DFT results

formula, space group, system, theory, result
orthorhombic Ca-Co-Rh-Sn compound Ca₂CoRhSn₄, No. 38, "(100) slab, half a plane of Sn termination above Sn and CaCo and, on the other side, half a plane of Sn termination above CaRh", r²SCAN, average surface energy 0.98 J m⁻²; mean direction-averaged surface stress (tensile positive) 0.6 N/m
L12 triiron aluminide, -, "(100) slab, 2 Fe termination above FeAl and, on the other side, FeAl termination above 2 Fe", r²SCAN, average surface energy 2.35 J m⁻²; mean direction-averaged surface stress (tensile positive) 2.1 N/m
orthorhombic Hf₂ZrPtAu₂Al₃, No. 38, "(010) slab, Au termination above Hf and, on the other side, Al termination above ZrPtAl", r²SCAN, average surface energy 2.03 J m⁻²; mean direction-averaged surface stress (tensile positive) 1.5 N/m
monoclinic Sr₃Cu₃(PO₄)₄, No. 15, "(100) slab, Cu termination above O and, on the other side, O termination above Sr", r²SCAN, average surface energy 0.77 J m⁻²; lowest empty surface level below the bottom of the conduction band 0.48 eV; mean direction-averaged surface stress (tensile positive) -0.2 N/m
orthorhombic ytterbium silicide Yb₈Si₁₁, No. 44, "(013) slab, Yb termination above Yb and Si and, on the other side, Si termination above Yb and Si", r²SCAN, average surface energy 1.24 J m⁻²; mean direction-averaged surface stress (tensile positive) 0.4 N/m
cubic lead telluride PbTe₂, No. 205, "(110) slab, PbTe₂ (out of Pb₂Te₂) termination above Te and, on the other side, Te termination above Pb (out of Pb₂Te₂) and Te", r2SCAN+rVV10, average surface energy 0.37 J m⁻²; mean direction-averaged surface stress (tensile positive) 0.2 N/m
monoclinic silver chromium fluoride Ag₃CrF₇, No. 8, "(100) slab, 2 F termination above F", r²SCAN, average surface energy 0.20 J m⁻²; mean direction-averaged surface stress (tensile positive) 0.8 N/m
tetragonal scandium zirconium titanium arsenide ScZrTi₂As₂, No. 107, "(101) slab, Ti termination above Zr and, on the other side, Sc termination above As", r²SCAN, average surface energy 1.91 J m⁻²; mean direction-averaged surface stress (tensile positive) 1.6 N/m
CsCl-type YIn, -, "(111) slab, Y termination above In and, on the other side, In termination above Y", r²SCAN, average surface energy 1.10 J m⁻²; mean direction-averaged surface stress (tensile positive) 1.1 N/m
cubic BaMoO₃, -, "(111) slab, BaO₃ termination above Mo and, on the other side, Mo termination above BaO₃", r²SCAN, average surface energy 1.58 J m⁻²; mean direction-averaged surface stress (tensile positive) -1.1 N/m
Ti3TaN, Pm-3m, "(110) surface, ending in 2 Ti over TiTaN and, on the other side, ending in TiTaN over 2 Ti", r²SCAN, average surface energy 2.86 J m⁻²; mean direction-averaged surface stress (tensile positive) 1.5 N/m
orthorhombic Er-Ni-In compound Er₂Ni₂In, No. 65, "(010) slab, Er termination above Ni and, on the other side, In termination above Er", r²SCAN, average surface energy 1.29 J m⁻²; mean direction-averaged surface stress (tensile positive) 0.7 N/m